Computed values

## InGaZnO4 in a low-density amorphous state at 5.53 g/cm³, O atom (bonded to 3 In and 1 Zn; 3.44 Å from the defect) at an O vacancy holding one H (charge -1; as H on metal; the missing O was bonded to 1 Ga and 2 Zn; nearest metals Ga at 1.8 Å, Zn at 2.1 Å, Zn at 2.6 Å, In at 2.9 Å and Ga at 3.1 Å)
HSE06 on r²SCAN geometries results
remark: such values missed their lab check; a learned potential made the glass; the structure isn't a minimum in HSE06; it may ionize in a larger cell; metals trap two of the electrons, and in HSE06 such forms are almost never as stable as charge +1; includes a lasting rearrangement of the glass
¹⁷O C_Q: 1.90 MHz